Computed values

r2SCAN+rVV10 predicts that the polar Pca2₁ phase of ZrO2 with 6.25 cat.% Ga and compensating vacancies on 1.56% of O sites ((111) film, +2% biaxial strain, one Zr30Ga2O63 SQS) has a density ρ of 5.863 g/cm³ and an effective frequency of the polar lattice vibrations of 263 cm-1.
r2SCAN+rVV10 predicts that Ce-doped polar orthorhombic HfO2 (Pca2₁) with Ce on 9.38% of cation sites (zero pressure, one Hf29Ce3O64 SQS) has a direction-averaged clamped-strain static permittivity of 22.9, a clamped static relative permittivity along a (long axis) of 20.2, an ε_22(0), electronic plus ionic, at fixed strain of 24.4 and a static dielectric constant along the polar c axis at fixed strain of 24.1.
r2SCAN+rVV10 predicts that SiMe2(NMe2)2 adsorbed on hydroxylated α-Al2O3(0001), with 15.3 bridging OH per nm² (non-dissociative adsorption, θ = 0.73 nm⁻²) has a shortest O-H···N hydrogen bond length, from surface H to acceptor N of 2.02 Å, a largest change in Si-N bond length on adsorption of 0.027 Å, a largest change in C-N bond length on adsorption of 0.015 Å and a largest change in C-H bond length on adsorption of 0.013 Å.
transition-state theory on PBEsol with r2SCAN+rVV10's prefactor predicts that one adsorbed Ta atom on an Pt(111) substrate (remark: the same calculation in r2SCAN+rVV10 missed its lab check on barriers) has a site-to-site jump frequency per path along the easiest direction at 25 °C of 1.4e+08 s⁻¹, a site-to-site jump frequency per path along the easiest direction at 100 °C of 1.1e+09 s⁻¹, a site-to-site jump frequency per path along the easiest direction at 250 °C of 1.1e+10 s⁻¹ and a site-to-site jump frequency per path along the easiest direction at 400 °C of 3.9e+10 s⁻¹.
r²SCAN gives C on Si's site next to interstitial N in diamond cubic Si (Fd-3m) (charge +1, Cs symmetry, local vibrational mode: the 4th highest of 5) a mode frequency (harmonic) of 581 cm-1, a harmonic frequency ω with nitrogen-15 substituted for the defect's nitrogen-14 atom of 580 cm-1 and a harmonic wavenumber ν̃ with the defect's carbon-12 atom replaced by carbon-13 of 565 cm-1.
r2SCAN+rVV10 gives the reaction benzotriazole → C6H4N3* + H* (by C-H scission) on bare (0001) face of ruthenium (surface cell area 1.01 nm²) a Bader atomic charge of the Ru atom taking part in the reaction, at the transition state of 0.08 e, a Bader atomic charge of the C atom taking part in the reaction, at the transition state of -0.19 e and a Bader atomic charge of the H atom taking part in the reaction, at the transition state of -0.03 e.
r2SCAN+rVV10 gives a 6-atom Rh cluster on graphene (unreacted with the surface) (remark: this method missed its lab check) an energy of the heaped or upright form less the flat-lying form of -1.68 eV.
HSE06 gives Ir incorporated on the Hf sublattice in baddeleyite-type hafnium dioxide (charge-state-specific ground-state geometry) (remark: not checked against measurements) a V_rel (q = 0) of -1.6 Å^3.
scalar-relativistic LDA gives the indium–thallium neutral-atom pair in isolation (lowest electronic state found, relative to the separated-atom limit) (remark: not checked against measurements; lacks spin-orbit coupling, which matters here) an E_int at R = 1.2 Å of 141.3 eV, an E_int at R = 1.3 Å of 91.39 eV, an E_int at R = 1.4 Å of 58.83 eV, an E_int at R = 1.5 Å of 37.80 eV, an E_int at R = 1.6 Å of 24.13 eV and an E_int at R = 1.8 Å of 9.278 eV.
ωB97M-V/C-PCM//B3LYP-D4 predicts that the aqueous cleavage of the Ge-Ge bond of GeH2(GeH3)-GeH3 (a cluster model of germanium) by water (helped by F⁻) (3 further explicit waters, etchant at 1 mol/L, direct path with no adduct) (remark: this method missed its lab check) has a Gibbs free energy of association of the separated reactants into the reactant complex at 25 °C of 38.8 kJ/mol, a relative Gibbs energy ΔG of the intermediate (bond cleaved, incoming group bound to the central atom, 25 °C, separated reactants as zero) of 137.0 kJ/mol, a Gibbs free energy of TS2 (2 H transfers) relative to the separated reactants at 25 °C of 153.7 kJ/mol and a free energy of the product complex with respect to the isolated reactants at 25 °C of 60.6 kJ/mol.
transition-state theory on optB88-vdW//r2SCAN+rVV10 gives the reaction [C6H14Si]H* + RuO4 → [C6H14Si]ORuO2(OH)* at a full inhibitor layer of butyl(dimethylamino)dimethylsilane (bound by SiMe2(nBu)(NMe2) + H* → SiC6H15* + C2H7N; 0.7 per nm²) on methylated amorphous SiO2 (a model of SiOCH), with 2.8 Si-CH3 and 1.4 OH per nm² (1.45 nm² cell, gas at 10 Pa) (remark: not checked against measurements; one patch of a glass that a learned potential made; the slab may have a lower form; with estimated vibrations) an Arrhenius activation energy of the reaction from the adsorbed state at 250 °C of 0.96 eV, a log10[k(250 °C)/s⁻¹] for the adsorbed precursor state reacting of 3.4, a log10(k_−1/s⁻¹) for the reverse step at 250 °C of -0.4 and a log10 of the reactive sticking coefficient at 250 °C of -7.9.
rev-vdW-DF2 predicts that MoI4(g) + 3 SiH3N(CH3)2(g) → MoSi2(s) + SiI4(g) + 3 HN(CH3)2(g) + 3 H2(g) (remark: this method missed its lab check, putting depositions too far uphill) has a ΔE_el for the reaction of -2.72 eV, a thermodynamic driving force as ΔG of reaction at 200 °C, each gas at 1 bar of -3.96 eV, a thermodynamic driving force as ΔG of reaction at 300 °C, each gas at 1 bar of -4.23 eV and a thermodynamic driving force as ΔG of reaction at 400 °C, each gas at 1 bar of -4.50 eV.
r²SCAN predicts that an O atom (bonded to 1 In and 2 Ga; 2.52 Å from the defect) at an O vacancy holding one H (charge -1; as H on metal; the missing O was bonded to 3 In and 1 Ga; nearest metals In at 1.7 Å, Ga at 2.2 Å, In at 2.2 Å, Ga at 2.5 Å and Ga at 3.5 Å) in amorphous indium-gallium oxide (2:1 In:Ga) (remark: not checked against measurements; a learned potential made the glass; metals trap two of the electrons, and in HSE06 such forms are almost never as stable as charge +1; without the cell's charged background, about 0.2 eV higher per unit of positive charge; with the core hole its sign may differ) has an initial-state O 1s binding energy relative to the average for oxygen in the defect-free film of 0.67 eV and an initial-state chemical shift of the O 1s XPS binding energy from the same atom's defect-free value of 0.12 eV.
ωB97X-D3(BJ) gives gaseous Ti(NEt2)⁻ (triplet, anion of: (diethylamido)titanium) a ZPE correction of 3.741 eV.
PBEsol + Boltzmann transport with a constant mean free path gives AuTe2Cl (Cmcm) (r²SCAN geometry, a < c < b setting) (remark: the same calculation in r2SCAN missed its lab check; without dispersion, so weakly bound layers or chains may lie too far apart; its Fermi surface is small, so slight doping could change this greatly; a component's sign depends on the scattering that is assumed; so anisotropic that a polycrystal's value can lie far from the mean; numerically unsure, as it hardly conducts in one direction) a normal Hall coefficient at 295 K (low field along a, negative for n-type conduction) of -386 ×10⁻¹⁰ m³/C, a 295 K ordinary Hall coeff. (low field, B along b, − for electrons, + for holes) of 7.76 ×10⁻¹⁰ m³/C, an ordinary Hall coefficient R_0 in the low-field limit (T = 295 K, H ∥ c, negative for electrons) of -67.6 ×10⁻¹⁰ m³/C and a 295 K ordinary Hall coeff. (low field, avg. over directions, − for electrons, + for holes) of -149 ×10⁻¹⁰ m³/C.
a collision-limit estimate on ωB97M-V//PBE0-D3(BJ) predicts that the gas-phase reaction OsO4 → OsO3 + O (remark: not checked against measurements; unsure, as CCSD(T) disagrees) has an upper limit of log10 k∞ (k∞ in s⁻¹) at 200 °C of -24.8, an upper limit of log10 k∞ (k∞ in s⁻¹) at 300 °C of -17.3 and an upper limit of log10 k∞ (k∞ in s⁻¹) at 400 °C of -12.0.
HSE06 on r2SCAN+rVV10 geometries predicts that antipolar orthorhombic Pbca ZrO2 with a tin cation fraction of 18.8% (zero pressure, one Zr26Sn6O64 SQS) (remark: not checked against measurements) has a HOMO offset relative to the polar orthorhombic Pca2_1 phase, with levels aligned at the anions of -0.10 eV and a conduction-band-minimum shift from the polar Pca21 phase's value, anion-aligned of -0.23 eV.
PBEsol + Landauer transport predicts that H at the Σ5 (310)[001] symmetric tilt grain boundary in bcc Mo (interstitial solute, areal density 1.27 nm⁻²) (remark: the same calculation in r2SCAN missed its lab check on pure metals' clean boundaries) has an impurity-induced excess boundary resistance (resistance × area) of 0.028 fΩ m², a specific resistance of 0.665 fΩ m², a mean electron reflection probability of 45.7 % and a specific Landauer conductance (per unit area) of 0.6874 ×10¹⁵ S/m².
r²SCAN gives an In atom (with a share of the trapped electrons; neighbours O at 2.10, 2.13, 2.31 and 2.34 Å; nearest metal Zn at 2.85 Å; 2.83 Å from the defect) at interstitial H (charge -1; as a hydroxyl; nearest metals Zn at 2.5 Å, Ga at 2.6 Å, Zn at 2.6 Å, Ga at 2.8 Å and In at 2.8 Å) in a-InGaZnO4 (cooling rate 270 K/ps) (remark: a learned potential made the glass; it may ionize in a larger cell; metals trap two of the electrons, and in HSE06 such forms are almost never as stable as charge +1) an excess s-electron population in the atomic sphere over that of the same atom in the absence of the defect of 0.16.
r2SCAN + a Boltzmann size-effect model gives metallic lead (Fm-3m) ((110) surface orientation, in-plane transport direction orthogonal to [1-10], no grain boundaries, purely diffuse surface scattering) (remark: the phonons aren't converged; the lattice has imaginary phonons at 295 K in one or more functionals) an electrical resistivity as a 5 nm thin film at 295 K of 25.3 μΩ·cm, an electrical resistivity as a 10 nm thin film at 295 K of 21.8 μΩ·cm and an electrical resistivity as a 20 nm thin film at 295 K of 19.8 μΩ·cm.
optB86b-vdW gives a bilayer of α-In2Se3 (fourfold side up) on α-In2Se3 (fourfold side down) in AbBcA BcAaB stacking (stacking written from the bottom layer up, anion sites capitalized) (remark: not checked against measurements; sensitive to the choice of valence shells) a d_int (distance between the layers' facing atomic planes) of 2.840 Å.
HSE06 gives the O interstitial in beta-silicon nitride (net charge -2 e) a d(O–Si) for the 2 closest Si atoms of 1.76 Å, a spring constant along the O–Si axis for each of the 2 nearest Si atoms of 8.7 eV/Å², a d_NN(O–N) of 2.26 Å, an O–N stretching force constant for the nearest N atom of 11.6 eV/Å², a distance between O and its 2nd closest neighboring N atom of 2.40 Å and a k_stretch(O–N) for the 2nd closest N atom to O of 7.4 eV/Å².
PBEsol gives a random distribution of interstitial carbon in ruthenium aluminide (Pm-3m) (concentration of 6.1 per 100 host sites) a root-mean-square displacement of atoms from their ideal lattice positions of 0.18 Å, a largest principal strain against the perfect crystal at equal volume (in any cell, uncertain by up to 2 points) of 1.1 %, an average number of aluminum atoms coordinating an interstitial of 2 and an average number of ruthenium atoms coordinating an interstitial of 4.
r²SCAN predicts that the O self-interstitial in bixbyite indium sesquioxide (N↑ − N↓ equivalent to 1 μB at q = +1 and 0 μB at q = 0) (remark: such values missed their lab check) has an effective mode energy in charge state +1, one-dimensional +1/0 configuration coordinate of 29 meV, a Franck–Condon relaxation energy in charge state 0 after a vertical transition from charge state +1 of 1.11 eV, a Huang–Rhys factor on the q = 0 potential energy surface, starting from the q = +1 structure of 29 and an effective mode energy in charge state 0, one-dimensional +1/0 configuration coordinate of 35 meV.
ωB97M-V/C-PCM//B3LYP-D4 with no outer waters predicts that the ligand-exchange equilibrium [WF4(OH)(H2O)] + HF ⇌ [WF5(H2O)] + H2O in water (remark: not checked against measurements, and ωB97M-V/SMD's mean absolute error on binding constants is 8.1 log units) has a decimal logarithm of the equilibrium constant K at 25 °C of 0.9.
ωB97M-V//ωB97X-D3(BJ) gives gas-phase SeCl⁺ production via e⁻ + Se(CF3)Cl → SeCl⁺ + CF3 + 2e⁻ (remark: not checked against measurements) a thermodynamic energy threshold E_thr at 0 K of 11.87 eV.
rev-vdW-DF2 predicts that IrCp(CO)2 adsorbed on Ir(211) (remark: a pose with a barely broken bond is lower; some starts fell apart, so it may be short-lived) has a change in zero-point energy upon adsorption of -0.06 eV, a net Bader charge of the adsorbate of -0.27 e, a change in work function due to adsorption of one adsorbate per 1.82 nm² of -0.17 eV and a highest-frequency harmonic mode of the adsorbate of 3091 cm-1.
PBE0-D3(BJ)//ωB97X-D3(BJ) gives the gas-phase protolysis MoO2Cl2 + H2O2 → MoO2(OOH)Cl + HCl (remark: the same calculation in ωB97M-V missed its lab check on transition metals' reaction enthalpies) a 298 K reaction enthalpy of 17.1 kJ/mol.
r²SCAN gives interstitial hydrogen in amorphous gallium zinc oxide (Ga:Zn = 2:1) (-1 charge state, H coordinated to two Zn (1.75, 1.77 Å) and one Ga (2.03 Å), nearest O 2.41 Å from H) (remark: a learned potential made the glass; this method's wavenumbers just missed their lab check) a harmonic ν_max of H of 1397 cm-1 and a net atomic charge of H from Bader analysis of -0.51 e.
HSE06 on r2SCAN geometries predicts that an O atom (bonded to 3 In and 1 Ga; 3.80 Å from the defect) at an O vacancy (charge 0; the missing O was bonded to 3 In; nearest metals In at 1.7 Å, In at 2.0 Å, In at 2.1 Å, In at 3.7 Å and In at 3.7 Å) in amorphous In-Ga oxide (In:Ga = 3:1) (remark: such values missed their lab check; a learned potential made the glass; the structure isn't a minimum in HSE06; it may ionize in a larger cell) has a nuclear quadrupole coupling constant C_Q of ¹⁷O of 2.78 MHz.
ωB97M-V//ωB97X-D3(BJ) predicts that the gas-phase dissociative ionization e⁻ + SiCl3(NMe2) → SiCl2(NMe2)⁺ + Cl + 2 e⁻ (remark: not checked against measurements) has a thermodynamic energy threshold E_thr at 0 K of 11.36 eV.
optB88-vdW//rev-vdW-DF2 gives the reaction 3 MoCl5(g) + 6 SiH3CH3(g) → Mo3Si(s) + 5 SiCl3CH3(g) + 17/2 H2(g) + CH4(g) (remark: this method missed its lab check, putting depositions too far uphill) a ΔE_el for the reaction of -11.86 eV, a thermodynamic driving force as ΔG of reaction at 200 °C, each gas at 1 bar of -14.26 eV, a thermodynamic driving force as ΔG of reaction at 300 °C, each gas at 1 bar of -14.71 eV and a thermodynamic driving force as ΔG of reaction at 400 °C, each gas at 1 bar of -15.18 eV.